First-principles data

At the PBE level, Ge$_2$ScBiSeTe$_4$ (Cm, No. 8) (remark: doubtful: the cell and its end members may not have kept one structure) shows a ΔH$_{mix}$ relative to Ge$_2$Bi$_2$SeTe$_4$ (Cm) and Ge$_2$Sc$_2$SeTe$_4$ (Cm) of 14.67 meV per atom.